First-principles data

transition-state theory with Eckart tunneling on PW6B95-D3(BJ)//ωB97X-D3(BJ) run on the gas-phase abstraction Nb(CH3O)5 + NH2 → Nb(CH3O)4(HCHO) + NH3 (remark: not checked against measurements; overstated, as the saddle lies below the reactants) finished: log10 of the rate constant in cm³ molecule⁻¹ s⁻¹ (100 °C, high-pressure limit) = -11.2, log10 of the rate constant in cm³ molecule⁻¹ s⁻¹ (200 °C, high-pressure limit) = -11.8, log10 of the rate constant in cm³ molecule⁻¹ s⁻¹ (300 °C, high-pressure limit) = -12.1, log10 of the rate constant in cm³ molecule⁻¹ s⁻¹ (400 °C, high-pressure limit) = -12.3
r2SCAN+rVV10 run on a bilayer of PtSSe (Se-Pt-S from the bottom) on H-MoTe2 with its upper layer shifted 5/12 of the cell's long diagonal from AbA AcB stacking, sites lettered from the bottom, anions in capitals, strained to a common lattice, AbA BaC is at 1/3 (remark: not checked against measurements) finished: energy relative to AbA BaC stacking = 11.85 meV per unit cell, interlayer spacing between the facing atomic planes = 3.425 Å, electrostatic potential step (vacuum above minus below) = -834.7 mV
binary-encounter-Bethe (BEB) theory on Hartree-Fock orbitals with an ωB97M-V threshold run on gaseous CoCp(chd), name: (1,3-cyclohexadiene)(cyclopentadienyl)cobalt (remark: not checked against measurements; its ionization threshold is unsure) finished: electron-impact ionization rate coefficient (Maxwellian electrons, kT = 2 eV) = 1.2e-15 m³/s, electron-impact ionization rate coefficient (Maxwellian electrons, kT = 3 eV) = 7.1e-15 m³/s, electron-impact ionization rate coefficient (Maxwellian electrons, kT = 5 eV) = 3.8e-14 m³/s, electron-impact ionization rate coefficient (Maxwellian electrons, kT = 10 eV) = 1.8e-13 m³/s
harmonic transition-state theory on RPBE//rev-vdW-DF2 run on dissociation of adsorbed cyclo[CCCH2CH2CCCH2CH] into cyclo[CCCH2CH2CCCHCH]* and H* on Ir(100) finished: log10 of the forward rate constant in s⁻¹ (200 °C) = 3.4, log10 of the forward rate constant in s⁻¹ (300 °C) = 5.3, log10 of the forward rate constant in s⁻¹ (400 °C) = 6.6, log10 of the backward rate constant in s⁻¹ (300 °C, per site at unit coverages) = 3.1
TASK run on silicon vacancy (V_Si) in the vicinity of the Si(111)-SiO2 interface, Si side of interface 1, 4.0 Å in, site bound to 4 Si (remark: one site in one model; a nearby site is lower; a lower state of another sort isn't counted; the same calculation in HSE06 missed its lab check) finished: transition level above valence band of Si (0/-1) = 0.69 eV, transition level above valence band of Si (-1/-2) = 0.94 eV
PBE0-D3(BJ)//ωB97X-D3(BJ) run on reactant complex of the gas-phase protolysis Rh(MeCp)(chd) + HCOOH → Rh(HCOO)(chd) + MeCpH, singlet; MeCpH: 1-methylcyclopentadiene, chd: 1,3-cyclohexadiene (remark: not checked against measurements) finished: enthalpy at 298 K relative to the separated reactants = -29.1 kJ/mol
DFT (r2SCAN) run on glassy InGaZnO4, In atom (with a share of the trapped electrons; neighbours O at 2.10, 2.12, 2.18 and 2.34 Å; nearest metal In at 2.93 Å; 1.58 Å from the defect) at an O vacancy with one H 4.2 Å away (charge -1; as H on metal; the missing O was bonded to 2 In, 1 Ga and 1 Zn; the metals nearest to the vacant site are In at 1.6 Å, In at 2.0 Å, Zn at 2.2 Å, Ga at 3.3 Å and Ga at 3.4 Å) (remark: not checked against measurements; a learned potential made the glass; metals trap two of the electrons, and in HSE06 such forms are almost never as stable as charge +1; without the cell's charged background, about 0.2 eV higher per unit of positive charge; with the core hole its sign may differ) finished: initial-state In 1s binding-energy shift (relative to its element's mean in the defect-free film) = 0.06 eV, initial-state In 1s binding-energy shift (relative to the same atom without the defect) = 0.30 eV
r2SCAN+rVV10 run on (Mg, Si) co-doped layered hexagonal AlN with 8.33% Mg and 8.33% Si on the cation sites, layers held flat, film constrained in plane to the (0001) net of the wurtzite phase, equibiaxial strain +3%, alloy modeled by one Al40Mg4Si4N48 SQS (remark: not checked against measurements) finished: energy relative to the wurtzite film = 209.2 meV per formula unit
r2SCAN + one-dimensional multiphonon theory with HSE06 coupling run on diamond cubic silicon, carbon-carbon pair (C(Si)–C(Si)), overall spin moment 0 μB when the defect charge is 0, 1 μB when it is -1 (remark: the spin is unsure; may be a broken-symmetry spin state; the pair isn't bound at some charges; from an extrapolated curve; other routes probably dominate; such values missed their lab check badly, and real capture can be far faster) finished: direct multiphonon capture cross-section at 300 K (hole capture at charge -1) = 1.4e-16 cm²
HISS run on interstitial H near the interface of amorphous SiO2 on β-Ga2O3(-201), 1.5 Å into the amorphous SiO2 from interface 2, bonded to 1 O at charge +1, bonded to 1 Ga at charge -1 (remark: one site in one model; the same calculation in HSE06 missed its lab check) finished: transition level above valence band of β-Ga2O3 (+1/-1) = 4.44 eV
r2SCAN+rVV10 run on tetragonal (P42/nmc) ZrO2 with La on 6.25% of the cation sites and Cl on 3.12% of the anion sites, stress-free, one quasi-random Zr30La2O62Cl2 cell (remark: the tetragonal cell is distorted, and is tetragonal only on average) finished: mean Born effective charge of La = 4.33 e, mean Born effective charge of Zr = 5.35 e, mean Born effective charge of Cl = -1.26 e, mean Born effective charge of O = -2.69 e
r2SCAN+rVV10 run on Si0.5Ge0.5(100)-(2×1), with one H on each dimer atom, band of the twist of CH2 bonded to C and N (3 modes per cell) at the reacting site after the step Si-H* + Hf(NEtMe)4 → Si-Hf(NEtMe)3* + HNEtMe, 1.2 nm² cell (remark: one random arrangement of the alloy; the product may have lower forms) finished: harmonic wavenumber (intensity-weighted mean) = 1333 cm-1
r2SCAN + T-matrix run on zinc-blende boron phosphide, cobalt replacing boron (Co(B)), q = +1, 1 unpaired spin (remark: not checked against measurements; leaves out scattering by the defect's spin or reorientation; rough, as its spin state depends on the k-points) finished: lowest resonant phonon-scattering frequency (sharp or broad, from the scattering phase shifts) = 3.3 THz
ωB97X-D3(BJ) run on the gas-phase protolysis GeH3OH + H2O → GeH2(OH)2 + H2 finished: reaction entropy at 298 K and 1 bar = -31.6 J/(mol K), zero-point contribution to the reaction enthalpy = -11.6 kJ/mol
binary-encounter-Bethe (BEB) theory on G0W0 levels//ωB97X-D3(BJ) run on gaseous Zr(OMe)4, name: tetramethoxozirconium (remark: not checked against measurements) finished: total electron-impact ionization cross section at 70 eV = 24.4 Å², total electron-impact ionization cross section at 100 eV = 24.3 Å², total electron-impact ionization cross section at 200 eV = 19.9 Å², total electron-impact ionization cross section at 500 eV = 12.0 Å², total electron-impact ionization cross section at 1000 eV = 7.33 Å²
r2SCAN-D4//ωB97X-D3(BJ) run on gas-phase reaction of the precursor Ir(hfac)(CO)2 with the co-reactant CH3OH, giving IrH(CH3O)(hfac)(CO)2 by oxidative addition, hfac: hexafluoroacetylacetonate (remark: the same calculation in ωB97M-V missed its lab check on transition metals' reaction enthalpies) finished: reaction enthalpy at 298 K = 10.8 kJ/mol
DFT (r2SCAN) run on amorphous Ga-Zn oxide (Ga:Zn = 1:1), Ga atom (bonded to 4 O; 3.57 Å from the defect) at an O vacancy holding one H (charge +1; as H on metal; the missing O was bonded to 2 Ga and 1 Zn; nearest metals Ga at 1.8 Å, Ga at 2.7 Å, Zn at 3.0 Å, Zn at 3.5 Å and Ga at 3.6 Å) (remark: such values missed their lab check; a learned potential made the glass) finished: quadrupole coupling C_Q of ⁷¹Ga = 13.3 MHz, field-gradient asymmetry η = 0.60
harmonic transition-state theory on RPBE//rev-vdW-DF2 run on elementary step SiH2I2* → SiHI2* + H* on the Si termination of NiSi2(111) at 8.7 nm⁻² Cl precoverage, slab cell with a surface area of 1.15 nm² (remark: the surface itself rearranges; the layer rearranges into a higher form than its reference, and a lower one may exist; the reactant is unbound in this method, so this means little) finished: log10 of the forward rate constant in s⁻¹ (200 °C) = -21.4, log10 of the forward rate constant in s⁻¹ (300 °C) = -15.4, log10 of the forward rate constant in s⁻¹ (400 °C) = -11.2
r2SCAN ΔSCF on r2SCAN+rVV10 geometries run on (101)-oriented α-cristobalite SiO2 with a single-silanol surface concentration of 4.9 × 10¹⁴ cm⁻², Ru atom (in C5H5O3Ru; bonded to 3 C, and to 2 O of the surface) of the adsorbed product of the step O-Ru(C5H5)* + O3 → O-Ru(C5H5O3)* (earlier: RuCp2 binds at O-H and loses Cp as CpH), θ = 0.61 nm⁻² (remark: its lab check passed, but had no case like this; its calibration, in a metal, may not carry over; the product may have lower forms; about the mean of a spin-split line; less sure for a transition metal in a compound) finished: core-level Ru 3d5/2 binding energy (from the vacuum level of the adsorbate-free surface, calibrated to one measured line) = 287.03 eV
r2SCAN+rVV10 run on oxygen vacancy near the GeO2/Ge(001) interface, 5.1 Å into the amorphous GeO2 from interface 2, total charge 0, reaction: Ge-Ge + H2O → Ge-OH + H-Ge (remark: one path at one site in one model; may include a change elsewhere in the stack; the top is that of the reactants' approach, before the bond breaks; not checked against measurements) finished: energy of the transition state relative to the neutral site alone and H2O in the gas = -0.17 eV
r2SCAN + one-dimensional multiphonon theory with HSE06 coupling run on tetragonal SrTiO3 (I4/mcm), Ru on Ti's site, net spin 2 μB at charge 0 and 1 μB at charge -1 (remark: depends on the cell's size; may include a distortion of the host itself; from an extrapolated curve; other routes probably dominate; such values missed their lab check badly, and real capture can be far faster) finished: direct multiphonon capture cross-section at 300 K (hole capture at charge -1) = 4.2e-19 cm²
r2SCAN with a full core hole run on a-In–Ga–Zn–O with cation ratio In:Ga:Zn = 2:3:1, O atom (neighbours Zn at 1.96 Å (which has 4 O), In at 2.06 Å (5 O), In at 2.10 Å (5 O); 2.63 Å from the defect) at an O vacancy (charge 0; the missing O was bonded to 2 Ga and 1 Zn; nearest metals Ga at 1.5 Å, Zn at 1.8 Å, In at 2.5 Å, Ga at 3.0 Å and Zn at 3.2 Å), spectrum broadened by 1 eV, photon energies calibrated using the experimental ZnO peak (remark: such values missed their lab check; a learned potential made the glass) finished: onset of the O K-edge absorption (where the cross-section reaches 0.25 Mb) = 530.94 eV, centroid of the O K-edge absorption (over 528 to 548 eV) = 538.53 eV, peak energy of the O K-edge absorption (1st of 3 peaks) = 533.1 eV, peak energy of the O K-edge absorption (2nd of 3 peaks) = 537.1 eV, peak energy of the O K-edge absorption (3rd of 3 peaks) = 540.0 eV
RPBE on r2SCAN geometries run on Y_i in amorphous Ta36Si14N50, initial guess: largest voids, structure relaxed, mean across sites (remark: the same calculation in r2SCAN missed its lab check; a learned potential made the glass; the glass settled further at some sites; other atoms move most in some hops; an estimate, as the glass settled further at some sites; single hops understate the barrier to diffusion) finished: solution energy at the easiest hop's saddle (against bulk Y) = 0.75 eV
rev-vdW-DF2 run on HCO on CH3/Ru(0001) at a precoverage of 5.9 CH3/nm², slab cell with a surface area of 1.02 nm² (remark: an adsorbed state may be short-lived) finished: shortest bond from adsorbate C to surface Ru = 1.98 Å, shortest bond from adsorbate O to surface Ru = 2.17 Å, C-H bond length within the adsorbate = 1.12 Å, C-O bond length within the adsorbate = 1.27 Å
r2SCAN+rVV10//rev-vdW-DF2 run on reaction Hf(CH3O)(MeCp)2(CH3)* → Hf(cyclo[C(CH2)CHCHCHCH])(CH3O)(MeCp)(CH3)* + H* on Hf/N-terminated HfN(100) (remark: the same calculation in rev-vdW-DF2 missed its lab check) finished: activation barrier from the adsorbed reactant = 1.08 eV, energy of the transition state relative to the gas-phase reactant = -1.77 eV
DFT (r2SCAN) run on beta-gallium(III) oxide, indium-zinc pair (In(Ga)–Zn(Ga)), net charge -1, at the Ga lattice position having 6 O atoms 1.94 to 2.07 Å away (remark: such values missed their lab check, which had only other elements) finished: initial-state Ga 2p binding-energy shift from the perfect crystal (mean over 2 atoms 2.7 Å from the defect's centre) = -0.52 eV, initial-state Ga 2p binding-energy shift from the perfect crystal (one atom 4.0 Å from the defect's centre) = -0.51 eV, initial-state Ga 2p binding-energy shift from the perfect crystal (one atom 4.1 Å from the defect's centre) = -0.33 eV
LAK on r2SCAN geometries run on a-In–Ga–Zn–O with cation ratio In:Ga:Zn = 2:1:2, In atom (with a share of the trapped electrons; neighbours O at 2.14, 2.20 and 2.27 Å; nearest metal In at 2.84 Å; 3.62 Å from the defect) at interstitial H (charge -1; as a hydroxyl; nearest metals Zn at 2.5 Å, In at 2.7 Å, In at 2.8 Å, In at 3.0 Å and Zn at 3.1 Å) (remark: such values missed their lab check, which had only other elements; a learned potential made the glass; metals trap two of the electrons, and in HSE06 such forms are almost never as stable as charge +1; includes a lasting rearrangement of the glass) finished: quadrupole coupling C_Q of ¹¹⁵In = -322 MHz, field-gradient asymmetry η = 0.63
ωB97X-D3(BJ) run on reactant complex of the gas-phase ligand exchange TiHCpCl2 + BH3 → TiH2CpCl + BH2Cl, spin multiplicity 1 finished: entropy at 298 K and 1 bar relative to the separated reactants = -162.7 J/(mol K), Ti-B distance (additional bond between the two reactants) = 2.14 Å, Ti-B Mayer bond order (additional bond between the two reactants) = 0.67, Ti-H distance (additional bond between the two reactants) = 2.07 Å, Ti-H Mayer bond order (additional bond between the two reactants) = 0.21, H-B distance (additional bond between the two reactants) = 1.26 Å
ωB97M-V/SMD//B3LYP-D4 run on HF-assisted oxidation by H2O2 in water of the Si-Ge bond in a Si(OH)3-GeH3 cluster representing SiGe, 3 additional explicit water molecules, 1 M preassociated etchant, stepwise oxidation (remark: this method missed its lab check; in ωB97M-V/SMD it lies below a neighboring minimum, so is no barrier from that side) finished: Gibbs energy of the first transition state relative to the separated reactants (Si-O forms and H transfer, 25 °C) = 67.7 kJ/mol
DD-PBE0 on HSE06 geometries run on HZO (Pc, No. 7), carbon-titanium pair (C(O)–Ti(Hf)), polar orthorhombic phase, Hf and Zr in alternate (001) planes, charge +1, spin 1/2, on the O site with 2 Hf and 1 Zr at a mean 2.11 Å, about C1 symmetry, nucleus: Zr with 6 O at 2.03 to 2.28 Å and 1 C at 2.59 Å, 2.59 Å from the atom with the most spin (remark: hardly checked against measurements for such a metal; this charge is never the stable one; the isotropic part is numerically unsure by about 3 MHz; the isotropic part lacks core polarization) finished: isotropic ⁹¹Zr hyperfine coupling a = -71.7 MHz
hybrid DFT (HSE06) run on N_O-H complex near the a-Al2O3/a-InGa3Zn2O8 interface, at a depth of 6.3 Å in amorphous InGa3Zn2O8 from interface 1 (remark: one site in one model; a metastable level; this method missed its lab check) finished: transition level above valence band of amorphous InGa3Zn2O8 (+1/0) = 1.52 eV
optB88-vdW//rev-vdW-DF2 run on CH4 adsorbed on Ru/Si-terminated CsCl-type RuSi(110) precovered with 8.2 CH3 per nm², slab cell with a surface area of 0.97 nm² (remark: the same calculation in rev-vdW-DF2 missed its lab check on clean surfaces; the surface itself rearranges) finished: adsorption energy (negative if bound) = -0.19 eV, change in adsorption energy from the clean surface (positive if weaker) = -0.03 eV